Calculated properties

Cs2MgCl4 (I4/mmm) by r2SCAN meta-GGA => bulk elastic modulus 21 GPa
AgSbSeS (Pnma) by r²SCAN+D4 => area-weighted mean surface energy from the Wulff construction 0.35 J m⁻², surface area fraction of the dominant form on the equilibrium crystal shape 39 %, flatness of the equilibrium crystal shape 1.06, elongation of the equilibrium morphology 1.05, sphericity (Wulff construction) 0.92, energy of formation of a 5 nm nanocrystal -0.166 eV/atom
Sc2Hf3Ir3Cu2Sn2Sb3 (P3m1), (11-20) surface by r2SCAN meta-GGA => electron work function 4.11 eV
CsLiWS4 (cesium lithium tungsten sulfide) (#82), (100) facet, against: water by r²SCAN+rVV10 => E_vac − E_VBM (semilocal DFT) 6.40 eV, depth of the conduction band minimum below the vacuum level in semilocal DFT 4.20 eV
Zr6Si11 (Amm2) by r2SCAN meta-GGA => volume 17.6 A^3/atom
Ca7Mg2N6 (calcium magnesium nitride) (#12) by r²SCAN+U => bulk elastic modulus 82 GPa
KTi5O4 (potassium titanium oxide) (#186) by r²SCAN+rVV10 => bulk elastic modulus 174 GPa
SmNb3O9 (samarium niobium oxide) (#33) by r2SCAN meta-GGA => formation energy from the elements -3.13 eV/atom
intermetallic HfCd(100) surface (#129) by r2SCAN meta-GGA => O adsorption energy (r2SCAN) -3.43 eV
intermetallic Pd3Au3Hg2Cd5(001) surface (#12) by RPBE (remark: relaxed again to a volume 9% larger than its try's) => O adsorption energy (RPBE) 2.21 eV, adsorption energy of OOH calculated with the RPBE functional 4.28 eV, difference in adsorption energy (O minus OOH) calculated with the RPBE functional -2.07 eV
Ta32Se5S8 (#12) by r²SCAN+rVV10 => product of bulk resistivity and electron mean free path 29.5 10⁻¹⁶ Ω m², resistivity times electron mean free path along the axis where the product is smallest 18.3 10⁻¹⁶ Ω m², ρ × λ (worst-case axis) 52.4 10⁻¹⁶ Ω m², net transport spin polarization along the majority-spin direction 0.00 %
La2IrO6 (lanthanum iridium oxide) (#19) by r2SCAN meta-GGA => bulk elastic modulus 115 GPa
ZnBeS2 (zinc beryllium sulfide) (#92) by HSE06 hybrid DFT => calculated electronic band gap 4.57 eV
SrMn3(P2O7)2 (#14) by r²SCAN+U => E_f(V_O) at the surface 3.89 eV
LiLaAg15Ga8Al7Se32 (#3) by HSEsol => crystallographic density Dx 5.36 g cm⁻³, signed distance to the hull of all other phases (positive above) 25 meV atom⁻¹
TiVGaGeC (#62) by r2SCAN meta-GGA => magnetization M 0.00 μ_B/atom
Ti2BN (#51) by r2SCAN meta-GGA => shear modulus 160 GPa, Young's modulus E 389 GPa
FeCoGe2 (P21), (210) surface by r2SCAN meta-GGA => surface energy 1.29 J m⁻²
Cs6LiGa4NbS12 (#5) by the study of doping limits (r²SCAN, against HSE06's band edges) => p-type Fermi-level pinning energy above the valence-band maximum 0.85 eV, CBM energy minus n-type Fermi-level pinning energy 0.86 eV
Be3ScN3 (beryllium scandium nitride) (#194) by HSE06 hybrid DFT => calculated lowest direct bandgap 3.61 eV
RbLiBa2Th4CO3F12 (#65) by G0W0@r²SCAN => one-shot GW band gap 4.65 eV
intermetallic Pd13Tl3 (#38) by r2SCAN meta-GGA => formation energy from the elements -0.15 eV/atom
Zn5InGaO8 (zinc indium gallium oxide) (#11) by HSE06 hybrid DFT => calculated lowest direct bandgap 2.77 eV
Ti2WSi6 (titanium tungsten silicide) (#180) by r2SCAN meta-GGA => magnetization M 0.00 μ_B/atom